cubic sodium chlorate | PBE | orientation-averaged shear modulus G: 12.5 GPa | polycrystalline Young's modulus E: 31.6 GPa | isotropic Poisson's ratio: 0.270 | elastic stiffness c11: 42.8 GPa | elastic stiffness c12: 13.0 GPa | elastic stiffness c13: 13.0 GPa [experiment: shear modulus = 13.56 GPa (cubic, 298 K, Hill average of single-crystal constants, resonance), Poisson's ratio = 0.277 (cubic, 298 K, Hill average of single-crystal constants, resonance), C11 = 49.9 GPa (single crystal, 293 K, ultrasonic), C12 = 14.1 GPa (single crystal, 293 K, ultrasonic)]